DFT results

According to hybrid DFT (HSE06), a vacancy of Ge in diamond-cubic Ge in Fd-3m (at the measured lattice, charge -3, spin 1/2, about C1 symmetry, nucleus: Ge with 4 Ge at 2.46 to 2.53 Å, 2.53 Å from the atom with the most spin) (remark: probably depends on the cell's size; sensitive to the k-mesh; rough, as it's sensitive to the k-mesh; the isotropic part lacks core polarization) has a ⁷³Ge principal hyperfine coupling constant of smallest magnitude of -18.9 MHz, a germanium-73 hyperfine tensor eigenvalue with the middle absolute value of -19.7 MHz and a principal ⁷³Ge HFCC of greatest magnitude of -29.1 MHz.